Simulation summary

Crystal & Space group & Method & Theoretical E$_{gap}$ [eV] \\
\hline
TiNb2C2 & Immm & HISS+SOC & 0.00 \\